Computed values

* GaP (F-43m) with Zn on 1.56% of the Ga sites (3.9×10²⁰ cm⁻³), periodic array of neutral dopants, at the undoped r2SCAN lattice, no spin-orbit coupling: DFT-r2SCAN (remark: the same calculation in HSE06 missed its lab check) hole optical mass from rigid-band filling of the pure host to the same carrier concentration 0.440 m0, unscreened ħω_p (undoped host, rigid bands, same hole concentration) 1.10 eV
* tungsten-doped c-SrTiO3 (Pm-3m) (W on 12.5% of Ti sites, 2.1×10²¹ W atoms per cm³), periodic dopants in the neutral charge state, lattice vectors of the r2SCAN-relaxed undoped host, spin-orbit effects omitted: DFT-r2SCAN (remark: the same calculation in HSE06 missed its lab check) optical effective mass of the undoped host in the rigid-band approximation at the same electron concentration 0.860 m0, unscreened ħω_p (undoped host, rigid bands, same electron concentration) 2.59 eV